Computed values

Crystal & Case & Theory & Remark & log10 of the unblocked reaction probability per gas-surface encounter at 300 °C (no blocking by the layer) \\
\hline
the reaction MoCp(CO)2(NO)* → Mo(cyclo[CCHCHCHCH])(CO)2(NO)* + H* on Mo(110) precovered with 1.7 (Cp) per nm² & 1.75 nm² cell & harmonic transition-state theory on rev-vdW-DF2 & this method missed its lab check on clean surfaces' barriers; the barrier may be too high, as the path starts above the reactants' lowest state; may be too fast, as any rise to the separated fragments isn't counted & 0.0 \\
reaction Ru(cymene)(tmm)* → Ru(cyclo[C(C(CH3)2)CHCHC(CH3)CHCH])(tmm)* + H* on Ru(0001) precovered with 5.0 H per nm² & 1.59 nm² cell, cymene: p-cymene, tmm: trimethylenemethane & harmonic transition-state theory on optB88-vdW//rev-vdW-DF2 & the same calculation in rev-vdW-DF2 missed its lab check on clean surfaces' barriers; the search may have missed a lower arrangement of the layer; any barrier to entering the layer is left out; may be too fast, as any rise to the separated fragments isn't counted & 0.0 \\
the reaction Rh(CH2CHCH2)3* → Rh(CH2CHCH2)2* + CH2CHCH2* on Rh(111) precovered with 10.2 O per nm² & 1.57 nm² cell & harmonic transition-state theory on r2SCAN+rVV10//rev-vdW-DF2 & the same calculation in rev-vdW-DF2 missed its lab check on clean surfaces' barriers; the path may rise further; any barrier to entering the layer is left out; only an estimate, as no saddle converged; the slab's lower magnetic state isn't used; may be too fast, as any rise to the separated fragments isn't counted & 0.0 \\